Relaxed structures from a DFT study of interstitial Na at the threading mixed (a+c) dislocation in AlN (P63mc)

They can include metastable forms and reference structures, such as a clean host or a free molecule. Learned potentials proposed many of the starting structures, and made any amorphous part.

The defect in the dipole's cell (Al336N336Na, net moment 1 μB), relaxed in r2SCAN:
673
Lattice="18.421 -18.8895 1.8583 18.7425 18.8895 -2.6399 0 0 9.9566" pbc="T T T"
N 13.555 11.758 -1.669
N 16.719 11.726 -1.457
N 22.894 11.661 -1.549
Al 27.486 7.25 -1.422
N 19.835 11.695 -1.422
Al 25.937 9.863 -1.279
N 21.558 14.378 -1.277
N 15.332 14.482 -1.34
N 18.477 14.415 -1.236
Al 26.065 4.59 -1.06
Al 24.435 7.216 -1.091
Al 13.507 9.902 -1.116
Al 15.118 7.183 -0.986
Al 22.877 9.876 -1.004
Al 24.461 12.526 -1.023
N 20.39 17.098 -0.965
Al 18.266 7.205 -0.88
Al 21.37 7.203 -0.913
Al 16.666 9.904 -0.927
Al 19.792 9.892 -0.888
Al 15.16 12.634 -0.907
N 17.309 17.149 -0.942
Al 27.884 2.047 -0.773
Al 16.839 4.506 -0.794
Al 19.961 4.516 -0.771
Al 23.036 4.525 -0.849
Al 18.31 12.595 -0.783
Al 21.409 12.571 -0.82
Al 24.838 1.86 -0.679
Al 34.497 1.023 -0.622
Al 31.318 1.432 -0.564
Al 18.682 1.816 -0.579
Al 21.767 1.821 -0.608
Al 16.975 15.333 -0.577
Al 20.075 15.286 -0.567
Al 29.542 -0.418 -0.47
Al 23.585 -0.873 -0.393
Al 26.661 -0.798 -0.399
N 31.918 4.782 -0.342
Al 18.908 18.015 -0.261
Al 9.44 0.448 -0.064
Al 33.394 3.74 -0.103
N 7.098 4.413 -0.005
N 30.457 -4.351 0.108
Al 28.645 -3.483 0.119
Al 6.552 0.777 0.062
Al 3.497 0.87 0.07
Al 27.187 -6.247 0.191
Al 13.18 -3.681 0.231
N 28.95 4.715 0.285
N 8.838 7.097 0.317
Al 5.43 3.538 0.396
Al 30.535 3.86 0.537
N 10.377 4.264 0.49
N 27.429 7.279 0.458
N 10.41 9.909 0.484
N 8.715 -4.662 0.627
Al 8.62 3.428 0.612
N 25.891 9.896 0.605
Al 11.767 -6.367 0.7
Al 30.353 -6.217 0.663
Al 7.194 6.205 0.712
N 11.967 7.107 0.67
N 7.17 -7.269 0.784
N 26.047 4.573 0.818
N 24.409 7.221 0.795
N 13.527 9.925 0.795
Al 29.016 6.434 0.865
N 15.131 7.179 0.924
N 22.848 9.894 0.887
N 24.408 12.568 0.864
Al 10.254 -9.012 0.962
Al 10.27 -3.873 0.99
N 32.655 -1.607 0.964
N 13.679 4.404 0.971
N 23.043 4.512 1.042
N 18.272 7.202 1.022
N 21.365 7.203 0.981
Al 27.468 9.026 1.029
N 16.67 9.913 0.978
N 19.78 9.903 1.011
N 15.163 12.652 0.997
N 27.97 1.982 1.107
N 16.857 4.488 1.113
N 19.975 4.504 1.129
Al 10.361 6.116 1.056
N 18.289 12.616 1.119
N 21.371 12.599 1.076
Al 8.743 -6.411 1.195
N 5.819 -4.572 1.165
Al 32.284 -3.42 1.156
N 24.875 1.832 1.215
Al 11.936 8.957 1.221
N 34.547 1.024 1.276
N 31.536 1.237 1.342
N 12.502 1.608 1.334
N 15.607 1.759 1.316
N 18.703 1.799 1.322
N 21.791 1.804 1.292
Al 25.983 6.359 1.291
N 20.018 15.32 1.333
N 16.919 15.352 1.323
N 29.554 -0.555 1.363
Al 27.635 3.777 1.358
Al 13.559 6.247 1.43
Al 24.409 8.992 1.364
Al 13.534 11.757 1.404
N 7.793 -1.967 1.501
N 20.522 -0.907 1.527
N 23.6 -0.896 1.504
N 26.661 -0.83 1.488
Al 12.16 3.434 1.548
Al 22.931 6.309 1.537
Al 15.088 9.003 1.476
Al 22.911 11.655 1.54
N 4.725 -1.834 1.61
N 11.323 -1.328 1.636
N 14.355 -0.995 1.635
N 17.44 -0.919 1.567
Al 34.273 -0.79 1.642
Al 24.62 3.641 1.628
Al 16.722 6.303 1.604
Al 19.845 6.307 1.635
Al 18.23 9.003 1.59
Al 21.336 8.989 1.554
Al 16.705 11.711 1.613
N 18.854 18.051 1.637
N 22.325 -14.386 1.718
N 19.21 -14.335 1.729
Al 7.38 -3.748 1.727
N 22.341 -3.616 1.728
Al 15.324 3.576 1.722
Al 21.553 3.612 1.747
Al 19.834 11.683 1.658
Al 15.286 14.437 1.718
N 19.245 -3.612 1.751
N 25.471 -3.591 1.782
Al 31.288 -0.537 1.814
N 9.413 0.482 1.798
Al 26.506 1.017 1.849
Al 18.455 3.609 1.776
N 33.383 3.768 1.766
Al 18.452 14.388 1.838
Al 21.544 14.357 1.807
N 16.159 -14.26 1.878
N 20.934 -11.684 1.875
N 24.082 -11.736 1.939
N 22.552 -9.019 1.939
N 20.942 -6.316 1.875
N 24.069 -6.322 1.916
N 16.176 -3.632 1.861
Al 23.38 0.923 1.926
Al 18.844 -17.971 1.956
N 17.838 -11.638 1.967
N 19.433 -8.988 1.957
N 17.847 -6.304 1.958
Al 4.393 -3.643 1.984
N 28.658 -3.481 2.014
N 6.561 0.818 1.951
Al 14.128 0.832 2.013
N 3.517 0.897 1.969
Al 17.199 0.896 1.991
Al 20.286 0.906 1.97
Al 29.721 1.653 1.952
Al 33.082 1.976 2.038
N 16.349 -8.967 2.122
N 25.697 -9.029 2.068
N 27.223 -6.274 2.098
N 13.154 -3.754 2.097
Al 17.286 17.121 2.125
Al 20.363 17.074 2.11
Al 20.731 -15.293 2.219
N 14.778 -11.574 2.225
N 14.781 -6.334 2.178
Al 19.018 -1.802 2.206
Al 22.1 -1.797 2.175
Al 25.189 -1.756 2.175
Al 28.287 -1.611 2.184
Al 11.172 0.52 2.183
Al 17.661 -15.247 2.297
Al 15.95 -1.824 2.282
Al 9.491 -1.499 2.34
Al 6.343 -1.018 2.284
Al 3.243 -0.922 2.342
N 5.454 3.573 2.304
Al 22.473 -12.615 2.43
N 13.269 -8.955 2.435
Al 20.814 -4.505 2.374
Al 23.93 -4.494 2.392
Al 12.903 -1.966 2.395
N 30.37 3.65 2.375
Al 19.372 -12.577 2.451
Al 20.983 -9.9 2.513
Al 19.407 -7.197 2.523
Al 22.508 -7.21 2.496
N 30.411 -6.17 2.545
Al 17.742 -4.503 2.451
Al 27.096 -4.418 2.531
N 8.637 3.436 2.503
Al 16.311 -12.524 2.627
N 11.721 -11.561 2.643
Al 17.9 -9.874 2.613
Al 24.105 -9.93 2.564
Al 25.646 -7.196 2.608
N 11.714 -6.331 2.579
Al 14.72 -4.547 2.649
N 7.224 6.224 2.621
Al 16.348 -7.195 2.687
Al 8.193 1.59 2.658
Al 5.112 1.743 2.664
Al 2.034 1.805 2.668
Al 31.914 4.57 2.733
N 28.961 6.362 2.748
Al 27.242 -9.953 2.767
N 10.2 -8.976 2.843
N 10.142 -3.649 2.761
Al 14.843 -9.835 2.867
Al 28.782 -7.136 2.908
N 27.424 8.99 2.912
Al 13.297 -12.433 3.019
Al 13.297 -7.196 3.001
N 32.186 -3.461 3.024
N 10.417 6.119 2.978
N 8.685 -6.351 3.074
Al 11.703 -4.545 3.096
Al 30.44 -4.314 3.117
Al 7.099 4.374 3.058
N 11.971 8.95 3.136
Al 11.786 -9.83 3.249
N 27.52 3.684 3.232
N 25.927 6.324 3.177
N 13.585 6.235 3.34
N 24.371 8.975 3.252
N 13.553 11.773 3.313
Al 10.261 -7.235 3.441
N 12.14 3.445 3.44
Al 29.099 4.61 3.413
N 22.889 6.288 3.431
Al 8.805 7.083 3.377
N 15.104 9.004 3.383
N 21.315 8.985 3.449
N 22.893 11.661 3.429
N 34.222 -0.768 3.533
N 24.548 3.604 3.518
N 16.717 6.292 3.508
N 19.819 6.293 3.534
N 18.227 9.005 3.493
Al 10.376 9.902 3.547
N 16.716 11.729 3.523
N 7.279 -3.66 3.593
N 15.301 3.558 3.628
N 21.502 3.582 3.645
Al 10.415 4.287 3.573
Al 27.489 7.24 3.55
N 19.834 11.696 3.557
N 15.32 14.48 3.63
Al 8.834 -4.618 3.745
N 31.277 -0.567 3.692
N 26.42 0.973 3.75
N 18.42 3.585 3.679
Al 11.946 7.11 3.729
Al 25.938 9.86 3.699
N 18.474 14.416 3.742
N 21.557 14.379 3.701
N 23.321 0.885 3.827
N 29.56 1.364 3.824
Al 13.504 9.913 3.839
N 18.869 -17.948 3.857
Al 7.218 -7.249 3.883
N 4.322 -3.596 3.875
N 14.1 0.797 3.908
N 17.161 0.863 3.89
N 20.237 0.873 3.87
N 33.043 2.046 3.921
Al 26.068 4.59 3.914
Al 24.436 7.215 3.887
Al 32.635 -1.657 4.024
Al 13.656 4.443 4.032
Al 15.117 7.186 3.987
Al 16.663 9.905 4.047
Al 22.877 9.876 3.974
Al 24.461 12.525 3.955
N 20.386 17.1 4.012
N 17.302 17.155 4.03
N 20.749 -15.267 4.122
N 18.973 -1.836 4.104
N 22.053 -1.832 4.075
N 25.139 -1.797 4.074
N 28.217 -1.652 4.073
N 11.152 0.552 4.058
Al 23.035 4.527 4.126
Al 18.265 7.206 4.097
Al 21.37 7.203 4.064
Al 19.792 9.892 4.089
Al 15.151 12.634 4.064
N 17.669 -15.223 4.194
N 15.905 -1.863 4.178
N 9.43 -1.386 4.242
N 6.283 -0.962 4.187
N 3.184 -0.877 4.243
Al 27.888 2.041 4.183
Al 16.838 4.506 4.183
Al 19.96 4.516 4.207
Al 18.308 12.596 4.193
Al 21.409 12.571 4.158
N 19.371 -12.558 4.347
N 22.486 -12.593 4.333
Al 5.832 -4.594 4.263
N 17.696 -4.534 4.344
N 20.778 -4.53 4.273
N 23.901 -4.521 4.296
N 12.88 -2.022 4.274
Al 31.417 1.24 4.293
Al 24.839 1.866 4.283
N 20.978 -9.893 4.413
N 19.38 -7.208 4.419
N 22.498 -7.219 4.4
N 27.068 -4.461 4.423
Al 34.494 0.99 4.36
Al 12.502 1.672 4.405
Al 15.59 1.788 4.391
Al 18.681 1.817 4.398
Al 21.765 1.822 4.368
Al 16.97 15.335 4.386
Al 20.075 15.286 4.41
N 16.295 -12.511 4.514
N 17.878 -9.87 4.505
N 24.117 -9.925 4.471
N 25.657 -7.21 4.522
N 14.657 -4.585 4.533
Al 26.616 -0.767 4.547
Al 29.555 -0.476 4.453
N 8.141 1.655 4.549
Al 17.388 -17.033 4.584
N 16.301 -7.214 4.576
Al 7.739 -2.042 4.601
Al 17.422 -0.896 4.645
Al 20.498 -0.889 4.605
Al 23.57 -0.872 4.583
N 1.985 1.845 4.567
N 5.069 1.79 4.563
N 31.834 4.656 4.616
N 27.275 -9.959 4.684
Al 4.693 -1.866 4.687
Al 11.292 -1.212 4.732
Al 14.34 -0.955 4.712
Al 18.905 18.014 4.718
Al 19.242 -14.368 4.812
Al 22.344 -14.415 4.792
N 14.797 -9.86 4.755
N 28.827 -7.144 4.821
Al 19.228 -3.597 4.831
Al 22.314 -3.598 4.802
N 13.237 -12.509 4.897
N 13.238 -7.229 4.885
Al 16.173 -3.608 4.947
Al 25.429 -3.56 4.857
Al 9.439 0.449 4.915
Al 33.395 3.715 4.857
Al 16.2 -14.309 4.967
Al 20.944 -11.697 4.953
Al 24.074 -11.747 5.008
Al 19.439 -8.989 5.038
Al 22.543 -9.016 5.013
Al 17.848 -6.296 5.042
Al 20.931 -6.304 4.952
Al 24.044 -6.302 4.988
N 11.617 -4.628 4.964
N 30.357 -4.288 5.01
Al 28.557 -3.415 5.036
Al 6.55 0.778 5.04
Al 3.494 0.869 5.049
N 7.096 4.413 4.973
Al 17.863 -11.658 5.052
N 11.739 -9.868 5.13
Al 25.674 -9.025 5.136
Al 16.367 -8.979 5.213
Al 27.18 -6.233 5.175
Al 13.179 -3.682 5.21
Al 14.812 -11.636 5.325
N 10.203 -7.271 5.32
Al 14.8 -6.319 5.274
N 28.982 4.639 5.282
N 8.837 7.095 5.295
Al 5.428 3.538 5.375
N 27.436 7.258 5.428
Al 13.309 -8.981 5.531
Al 30.355 -6.135 5.549
N 10.374 4.261 5.467
N 10.41 9.903 5.463
N 8.715 -4.662 5.606
Al 8.618 3.427 5.589
N 11.965 7.097 5.647
N 25.896 9.888 5.583
Al 11.783 -11.62 5.743
Al 11.767 -6.369 5.679
Al 30.545 3.848 5.7
Al 7.193 6.204 5.69
N 7.17 -7.27 5.763
N 26.046 4.572 5.794
Al 29.016 6.402 5.836
N 24.412 7.219 5.774
N 13.544 9.866 5.758
N 24.411 12.565 5.842
Al 10.256 -9.015 5.943
N 32.627 -1.609 5.946
N 13.679 4.4 5.949
N 15.136 7.163 5.9
N 22.85 9.893 5.865
Al 10.27 -3.873 5.97
N 23.036 4.518 6.018
Al 10.359 6.111 6.034
N 18.272 7.2 6
N 21.364 7.204 5.959
Al 27.473 9.011 6.004
N 16.671 9.905 5.956
N 19.781 9.903 5.989
N 15.166 12.639 5.985
N 5.818 -4.572 6.143
Al 32.24 -3.457 6.071
N 27.914 1.96 6.066
N 16.857 4.483 6.091
N 19.972 4.504 6.106
N 18.292 12.617 6.097
N 21.374 12.598 6.054
Al 8.743 -6.412 6.174
N 31.414 1.438 6.192
N 24.842 1.851 6.184
Al 11.934 8.94 6.196
N 29.559 -0.541 6.333
N 34.486 1.034 6.265
N 12.501 1.606 6.312
N 15.605 1.757 6.294
N 18.699 1.798 6.3
N 21.779 1.807 6.269
Al 27.616 3.754 6.341
Al 25.984 6.356 6.272
Al 24.411 8.99 6.342
N 20.03 15.321 6.31
N 16.952 15.364 6.293
N 26.556 -0.751 6.435
Al 13.559 6.24 6.408
Al 13.586 11.636 6.371
N 17.332 -16.995 6.484
N 7.792 -1.967 6.479
N 17.435 -0.92 6.546
N 20.511 -0.906 6.505
N 23.57 -0.889 6.482
Al 12.159 3.431 6.527
Al 22.93 6.312 6.516
Al 15.101 8.974 6.457
Al 21.337 8.989 6.532
Al 22.913 11.654 6.518
N 4.723 -1.834 6.588
N 11.321 -1.331 6.614
N 14.352 -0.997 6.614
Al 34.267 -0.799 6.613
Al 24.607 3.652 6.607
Al 16.725 6.296 6.583
Al 19.845 6.307 6.613
Al 18.234 8.999 6.569
Al 16.718 11.7 6.594
Al 19.837 11.682 6.636
N 18.868 18.054 6.616
N 22.323 -14.387 6.696
N 19.205 -14.337 6.708
Al 7.381 -3.748 6.705
N 19.237 -3.615 6.73
N 22.322 -3.617 6.706
Al 31.351 -0.393 6.708
Al 15.323 3.574 6.7
Al 21.549 3.614 6.725
N 33.377 3.81 6.733
Al 15.369 14.442 6.706
N 16.172 -3.634 6.84
N 25.409 -3.582 6.76
N 28.381 -3.311 6.832
N 9.412 0.482 6.777
Al 26.433 1.056 6.849
Al 18.454 3.608 6.755
Al 18.472 14.389 6.817
Al 21.551 14.356 6.785
Al 18.841 -17.976 6.936
N 16.148 -14.267 6.853
N 20.932 -11.685 6.853
N 24.082 -11.735 6.918
N 17.833 -11.643 6.944
N 19.43 -8.992 6.935
N 22.551 -9.021 6.917
N 17.843 -6.308 6.937
N 20.939 -6.318 6.854
N 24.064 -6.322 6.895
N 6.559 0.818 6.93
N 3.511 0.898 6.947
Al 20.278 0.907 6.949
Al 23.361 0.929 6.905
Al 29.533 1.369 6.872
N 25.699 -9.025 7.047
Al 4.393 -3.643 6.962
Al 14.127 0.83 6.991
Al 17.197 0.895 6.969
Al 33.027 2.037 7.034
N 16.341 -8.979 7.101
N 27.226 -6.249 7.088
N 13.152 -3.758 7.076
Al 28.106 -1.522 7.086
Al 17.309 17.129 7.114
Al 20.372 17.074 7.09
Al 20.728 -15.293 7.198
N 14.762 -11.609 7.207
N 14.778 -6.339 7.157
Al 19.012 -1.803 7.185
Al 22.084 -1.798 7.155
Al 25.146 -1.751 7.152
Al 11.171 0.519 7.161
Al 17.656 -15.252 7.273
Al 15.946 -1.826 7.261
Al 9.49 -1.498 7.318
Al 6.343 -1.018 7.262
Al 3.242 -0.923 7.321
N 5.452 3.573 7.282
Al 19.37 -12.578 7.428
Al 22.472 -12.615 7.408
N 13.265 -8.968 7.413
Al 17.737 -4.507 7.429
Al 20.804 -4.508 7.353
Al 23.905 -4.495 7.373
Al 12.901 -1.969 7.374
Al 20.982 -9.902 7.491
Al 24.105 -9.928 7.541
Al 19.404 -7.2 7.501
Al 22.506 -7.212 7.474
N 30.471 -6.27 7.488
Al 27.069 -4.371 7.496
N 8.636 3.435 7.481
N 30.415 3.749 7.476
Al 16.312 -12.533 7.608
N 11.719 -11.59 7.618
Al 17.898 -9.878 7.591
Al 25.649 -7.188 7.583
N 11.714 -6.337 7.557
Al 14.718 -4.551 7.628
Al 8.192 1.59 7.637
Al 5.11 1.743 7.642
Al 2.027 1.805 7.646
N 7.224 6.224 7.599
Al 27.241 -9.955 7.745
Al 16.344 -7.203 7.665
N 10.143 -3.654 7.741
N 28.951 6.389 7.712
Al 14.836 -9.855 7.843
N 10.204 -8.989 7.823
Na 30.234 -2.421 7.824
Al 31.957 4.655 7.769
Al 28.79 -7.142 7.87
N 27.421 8.994 7.888
Al 13.282 -12.494 7.975
Al 13.295 -7.206 7.98
N 32.243 -3.537 7.967
Al 7.098 4.373 8.036
N 10.417 6.118 7.957
N 8.687 -6.356 8.052
Al 11.703 -4.55 8.075
N 11.974 8.948 8.114
Al 11.788 -9.852 8.228
N 27.51 3.677 8.204
N 25.928 6.324 8.159
N 24.371 8.975 8.23
N 13.586 6.234 8.318
Al 10.263 -7.244 8.419
Al 30.937 -4.749 8.37
N 12.141 3.445 8.418
Al 29.063 4.649 8.392
N 22.889 6.287 8.41
Al 8.805 7.082 8.356
N 15.104 9 8.366
N 21.316 8.984 8.427
N 34.266 -0.738 8.508
N 24.547 3.601 8.499
N 16.717 6.291 8.488
N 19.82 6.292 8.513
N 18.228 9.003 8.471
Al 10.376 9.895 8.523
N 7.281 -3.662 8.57
N 31.296 -0.499 8.606
N 15.302 3.557 8.607
N 21.503 3.582 8.624
Al 10.416 4.288 8.553
Al 8.835 -4.622 8.723
N 29.47 1.285 8.725
N 18.42 3.585 8.658
Al 11.947 7.109 8.709
N 18.851 -17.947 8.837
N 20.239 0.873 8.85
N 23.321 0.885 8.807
N 26.415 0.965 8.754
Al 7.22 -7.255 8.86
N 4.326 -3.597 8.853
N 14.101 0.798 8.886
N 17.162 0.863 8.869
N 33.026 2.073 8.911
N 28.276 -1.668 9.03
N 11.153 0.552 9.036
Al 13.656 4.443 9.011
N 20.746 -15.267 9.1
N 18.977 -1.835 9.083
N 22.063 -1.832 9.057
N 25.164 -1.796 9.057
Al 32.69 -1.499 9.068
N 17.663 -15.221 9.168
Al 5.835 -4.596 9.241
N 15.907 -1.863 9.156
N 9.431 -1.387 9.22
N 6.286 -0.963 9.165
N 3.19 -0.877 9.221
N 19.372 -12.557 9.325
N 22.486 -12.593 9.311
N 17.699 -4.532 9.322
N 20.784 -4.529 9.253
N 23.916 -4.519 9.282
N 12.882 -2.022 9.252
N 20.98 -9.893 9.391
N 24.118 -9.924 9.449
N 19.383 -7.206 9.397
N 22.5 -7.218 9.378
N 27.122 -4.446 9.435
Al 12.503 1.672 9.383
Al 15.591 1.788 9.37
N 16.301 -12.501 9.495
N 17.881 -9.866 9.483
N 25.661 -7.208 9.496
N 14.658 -4.583 9.512
N 8.142 1.655 9.527
N 1.989 1.847 9.544
N 5.071 1.79 9.541
Al 17.366 -17.031 9.561
N 16.305 -7.209 9.553
Al 7.741 -2.044 9.579
Al 17.424 -0.896 9.624
Al 20.504 -0.889 9.584
N 27.274 -9.961 9.662
N 14.803 -9.844 9.727
Al 4.698 -1.867 9.666
Al 11.293 -1.212 9.71
Al 14.341 -0.954 9.69
Al 19.24 -14.368 9.79
Al 22.343 -14.415 9.77
N 13.249 -12.468 9.849
N 28.839 -7.149 9.79
Al 19.231 -3.595 9.809
Al 22.323 -3.597 9.783
Al 25.451 -3.559 9.835
Al 16.205 -14.298 9.949
Al 20.945 -11.697 9.932
N 13.24 -7.225 9.863
Al 20.933 -6.303 9.931
N 11.619 -4.627 9.943
Al 16.175 -3.607 9.925
Al 17.869 -11.653 10.032
Al 24.074 -11.747 9.986
Al 19.442 -8.987 10.017
Al 22.544 -9.015 9.991
Al 17.851 -6.292 10.02
Al 24.048 -6.303 9.967
N 11.74 -9.86 10.108
Al 25.674 -9.026 10.113
Al 16.372 -8.971 10.189
Al 14.82 -11.613 10.297
N 10.203 -7.269 10.298
Al 14.802 -6.317 10.251
Al 13.312 -8.976 10.508
Al 11.784 -11.611 10.72
N 17.339 -16.984 11.455
